First-principles data

[r²SCAN] SrCa₂O₃ (10-12) surface (No. 164), SrCa₂O₃ termination above SrCa₂O₃: filled surface states above valence top = 0.14 eV, empty surface states below conduction bottom = 0.56 eV, tensile surface stress averaged over directions = 1.9 N/m
[r²SCAN with HSE06 band edges] Zr(PO4)F (C2/c), Pm on Zr's site (remark: further charges may be stable): zero phonon line (electron capture at charge 0) = 4.34 eV, relaxation energy (electron capture at charge 0) = 1.47 eV, mean phonon energy (electron capture at charge 0) = 80 meV, lower bound on the Huang Rhys factor (electron capture at charge 0) = 18.5, classical barrier to nonradiative capture (electron capture at charge 0) = 1.39 eV, emission peak if radiative (electron capture at charge 0) = 2.87 eV
[r²SCAN with HSE06 band edges] ordered AgIn₀.₅Al₀.₅O₂ (No. 164), O vacancy defect (VO), Wyckoff 2d, x = 1/3, y = 2/3, z = 0.09, equilibrium with the decomposition phases (remark: further charges may be stable): formation energy with Fermi level in mid gap = 2.60 eV
[r²SCAN] NaV₃(PO₄)₃ (110) surface (No. 46), Na termination above 2 O, V, O and 2 P: work function = 3.73 eV
[DD-RSH-CAM] CuPt-ordered GaAlAs2 (R3m), interstitial H: transition level above valence band (+1/-1) = 0.97 eV, transition level below conduction band (+1/-1) = 0.96 eV
[r²SCAN] barium zinc fluoride (110) surface (No. 36), F termination above Ba, from the bulk band edges: electron affinity = 0.93 eV
[r²SCAN with HSE06 band edges] melilite-type barium magnesium disilicate, F-on-O substitution (FO), Wyck. 4e, frac. coords 0.36 0.86 0.75, defect's lowest-energy growth limit: formation energy with Fermi level at valence band top (charge +1) = -3.11 eV, formation energy with Fermi level at valence band top (charge -1) = 6.38 eV
[HSE06] YPSe₃S (No. 2), interstitial Y (Yᵢ) (remark: further charges may be stable): transition level above valence band (+3/+1) = 0.73 eV, transition level below conduction band (+3/+1) = 1.42 eV
[HSE06] MgHg₂Se₃ (No. 44), Li-on-Hg substitution (LiHg) (remark: further charges may be stable): transition level above valence band (+1/-1) = 0.04 eV, transition level below conduction band (+1/-1) = 0.93 eV
[HSE06] Mg₀.₇₅Zn₀.₂₅SiN₂ (No. 33), random solid solution: calculated band gap with spin-orbit coupling = 5.28 eV, calculated least direct gap = 5.79 eV, calculated gap bowing = 0.41 eV
[r²SCAN+U] Ba₃MnSb₂O₉ (110) surface (No. 15), a half-occupied layer of Ba₂Mn₂ termination above O: surface energy = 0.92 J/m²
[r²SCAN with HSE06 band edges] β-Y2Si2O7 (C2/m), Si vacancy, in the growth that favours it most (remark: further charges may be stable): formation energy with Fermi level in mid gap = 6.03 eV